DFT results

DFT-PBE predicts that SnPb [R-3m] (under biaxial strain of +1.5% in the (10-10) plane) has an ε⊥ (normal to the (10-10) plane) of -2.350 %. DFT-PBE gives Sn3Si4Ge7 [R3m] (under biaxial strain of -1.6% in the (0001) plane) an ε⊥ (normal to the (0001) plane) of 0.645 %. revPBE+D3(BJ) gives GaInNAs [Cm] a formation energy of 0.09 eV/atom. DFT (LDA) predicts that rock-salt PbTe (under biaxial strain of +2.4% in the (111) plane) has an E(ε) − E(0) of 7.308 meV per atom and an avg. in-plane stress (+ = tension) of 1.480 GPa. DFT-PBEsol predicts that orthorhombic TiCaO3 [Pnma] (uniaxial ε_[001] = +1%, ε⊥ = 0) has a mean distance to the closest neighbouring atom of 2.029 Å, a d_min(Ca–first shell) of 2.335 Å and a longest Ca–X distance (X = first-shell neighbor) of 2.671 Å. MACE-MPA-0 (machine-learned potential) gives W2V [Fmmm] ((001)-plane biaxial strain: +1.6%, cell clamped out of plane) an E(ε) − E(0) of 17.62 meV per atom and an avg. in-plane stress (+ = tension) of 10.93 GPa. PBE+D3(BJ) predicts that ordered In0.5Ga0.5Te [P-6m2] (remark: without LO-TO splitting) has a maximum zone-center phonon frequency (no LO-TO splitting) of 271 cm⁻¹. HSE06@PBE predicts that ordered Sn0.75Ge0.25O [Cm] (uniaxial ε_[001] = +2%, ε⊥ = 0) has a calculated smallest valence-to-conduction band gap at the same k-point of 2.376 eV. DFT (r2SCAN) predicts that delta-MoN [P63mc] (-3% uniaxial deformation along [0001]) has a lattice parameter a of 5.797 Å, a cell parameter along the c axis of 5.473 Å, a D_calc of 9.171 g cm⁻³, a mean distance to the closest neighbouring atom of 2.129 Å, a d_min(Mo–first shell) of 2.118 Å and a longest Mo–X distance (X = first-shell neighbor) of 2.202 Å. In experiments on unstrained MoN (hexagonal), the density is 9.2 g/cm³ (298 K). In experiments on unstrained MoN (hexagonal, N superlattice, P63mc), a = 5.725, c = 5.608 Å. DFT-PBEsol predicts that W2MoN3 [P-6m2] has a bulk modulus B0 of 388 GPa. DFT-PBE predicts that In6P2As3Sb [Cm] has an atomic volume of 30.0 Å³ per atom. HSE06@PBE gives ordered Hf0.5Zr0.5O2 [Pc] ((001)-plane biaxial strain: -1.5%, cell clamped out of plane) a calculated smallest valence-to-conduction band gap at the same k-point of 6.242 eV. DFT (r2SCAN) predicts that PbVS2 [P63/mmc] (at the lattice parameters of TaPbS2) has a mean distance to the closest neighbouring atom of 2.565 Å and an average of the 6 shortest interatomic distances from the V site of 2.403 Å. DFT-PBEsol predicts that InGaAsSb [Pmm2] (-0.8% biaxial strain in the (100) plane) has an atomic volume of 28.1 Å³ per atom. DFT-PBEsol predicts that alpha-Zr [P63/mmc] has a D_calc of 6.770 g cm⁻³, a mean distance to the closest neighbouring atom of 3.148 Å, a lattice parameter a of 3.178 Å, a cell parameter along the c axis of 5.116 Å and an average of the 12 shortest interatomic distances from the Zr site of 3.163 Å. Experimentally, it has a density of 6.5 g/cm³ (α, hcp, 298 K) and a = 3.23, c = 5.15 Å (cph). PW91 predicts that Sr2NbSnO6 [P4/mmm] has a density of states N(E) averaged over approximately EF ± 0.2 eV of 0.224 states/eV per atom, a polycrystalline shear modulus in the Voigt-Reuss-Hill approximation of 73.43 GPa, a polycrystalline Young's modulus (Hill) of 181.2 GPa, a C11 of 253.8 GPa, a C12 of 38.54 GPa and a C13 of 49.04 GPa.